{"formula": "α-quartz SiO₂", "case": "Al_Si–Liᵢ, charge +1, spin 1/2, about C1 symmetry, nucleus: O with 2 Si at 1.60 to 1.64 Å, 2.52 Å from the atom with the most spin", "xc": "HSE", "remark": "HSE06, which gave the structure, may spread the hole too far", "isotropic ¹⁷O HFCC [MHz]": -14.1, "¹⁷O dipolar hyperfine coupling T (A∥ = a_iso + 2T) [MHz]": -16.6, "¹⁷O NQCC [MHz]": -4.75, "ηQ": 0.44, "site spin magnetisation (Voronoi-cell integration) [electrons]": 0.091, "spin-up minus spin-down s occupation in the atom's PAW sphere [electrons]": 0.002}
{"formula": "CoSi₂(001)/Pca2_1-Hf₀.₅Zr₀.₅O₂(001)/CoSi₂(001) junction in short circuit with Si termination of both electrodes", "case": "8 cation planes thick, ordered alloy, fluorite-type CoSi2 strained to fit the film, abrupt single-domain model, polarization counted from cubic fluorite, with 1/2 O removed and 1/2 F added for each outermost cation at its top interface, polarized away from the top interface, at the interface that the polarization points away from", "xc": "r²SCAN+rVV10", "remark": "not checked against measurements; the electrode is strained by up to 5.1%", "interface distance d from the film's terminal cations to the electrode's first atomic layer [Å]": 2.84, "corrugation of the electrode plane nearest the film [Å]": 0.36, "Bader charge summed over the near half of the electrode, per interface area [e/nm²]": 2.39, "avg. Bader charge, outermost film F [e]": -0.89, "avg. Bader charge, outermost film O [e]": -1.50, "height of the film's outermost F atom relative to its last cation plane [Å]": 1.19}
{"formula": "interstitial Ga in amorphous Ru₇₂B₂₈", "case": "largest-void insertion with ionic relaxation, mean of the per-site values", "xc": "RPBE on r²SCAN geometries", "remark": "not checked against measurements; a learned potential made the glass", "solution energy referenced to bulk Ga [eV]": 0.20}
{"formula": "amorphous oxide with a metal composition of In:Ga:Zn = 3:2:1", "case": "O atom (bonded to 1 In, 1 Ga and 1 Zn at 1.83 to 2.15 Å) (the higher in coupling of 2 such), defect-free, melt-quenched sample 7", "xc": "LAK on r²SCAN geometries", "remark": "such values missed their lab check; a learned potential made the glass", "C_Q(¹⁷O) [MHz]": 5.46}